DFT results

orthorhombic Hf3P2 (Pnma, no. 62); r²SCAN; formation energy from the elements: -1.26 eV per atom